Calculated properties

Q: What does r2SCAN meta-GGA give for SrCa4O5 (C2/m) (temperature: 300, carriers: electrons, doping: 19)?
A: The mobility of electrons at 300 K by AMSET along the second-best axis is 53 cm²/(V s), the share of polar phonons in the pure crystal's scattering of electrons at 300 K is 98 %, the rate at which polar phonons scatter electrons in the pure crystal at 300 K is 56.3 per ps, the mobility with 10¹⁹ electrons per cm³ at 300 K by AMSET is 69 cm²/(V s), the conductivity with 10¹⁹ electrons per cm³ at 300 K by AMSET is 110 S/cm and the peak power factor with electrons at 300 K by AMSET along the best axis is 19.5 μW/(cm K²).